Simulation summary

crystal	case	method	remark	energy change from the stoichiometric interface (relative to F2 at 0 K, uncorrected) [eV per F added]
Ru/o-HfO$_{2}$/Ru stack in short circuit ((111)-oriented Pca2_1 film, (0001)-oriented metal)	6 cation planes thick, hcp Ru strained to fit the film, abrupt single-domain model, polarization counted from cubic fluorite, with 1/2 F added for each outermost cation at its top interface, polarized toward the top interface	LDA on r²SCAN+rVV10 geometries	not checked against measurements; includes any change in the interface's reconstruction	-3.71